Computed values

AsSe2Te [P1], gap: HSE06, wavelength: 589, thickness: 500 by r2SCAN with independent particles and HSE06's gap, at long wavelengths → n(0) (IPA) 2.696, Δn(ω→0) in the IPA 0.460
Ba2Nb2O7 [P-1], gap: G0W0, wavelength: 800, thickness: 500 by r2SCAN with independent particles and G0W0's gap, at long wavelengths → n(0) (IPA) 1.82, Δn(ω→0) in the IPA 0.038
Cu2HgSiTeS3 [Cm], gap: own, wavelength: 589, thickness: 500 by r2SCAN with independent particles and r2SCANh's gap, at long wavelengths → n(0) (IPA) 2.903, Δn(ω→0) in the IPA 0.205
AlN3SiSr [Cc], gap: HSE06, wavelength: 589, thickness: 500 by r2SCAN with independent particles and HSE06's gap, at long wavelengths → n(0) (IPA) 2.08, Δn(ω→0) in the IPA 0.056
Ca4O20Si4Sn3Ti [P-1], gap: HSE06, wavelength: 589, thickness: 500 by r2SCAN with independent particles and HSE06's gap, at long wavelengths → n(0) (IPA) 1.773, Δn(ω→0) in the IPA 0.052
Cu2GaAlTe4 [I-4], gap: HSE06, wavelength: 1550, thickness: 500 by r2SCAN with independent particles and HSE06's gap, at long wavelengths → n(0) (IPA) 2.97, Δn(ω→0) in the IPA 0.011
GeSi7 [P-43m], gap: HSE06, wavelength: 589, thickness: 500 by r2SCAN with independent particles and HSE06's gap, at long wavelengths → n(0) (IPA) 3.36, Δn(ω→0) in the IPA 0.000
Ba3Ga4O9 [P-1], gap: HSE06, wavelength: 589, thickness: 500 by r2SCAN with independent particles and HSE06's gap, at long wavelengths → n(0) (IPA) 1.762, Δn(ω→0) in the IPA 0.023